DFT results

At the DFT (PBEsol) level, orthorhombic CuGeO₃ (remark: not the ground state) shows a largest on-site spin moment of 0.000 μ_B.